Within B3LYP-D4/C-PCM with no outer waters, aqueous [ReO2F3(H2O)] (distorted octahedral, singlet) is found to have a min. bond length (Re-F) of 1.882 Å, a largest rhenium–fluorine bond distance of 1.936 Å, a shortest bond length from Re to oxo of 1.685 Å, a longest bond length from Re to oxo of 1.695 Å and a Re–OH2 bond length of 2.249 Å.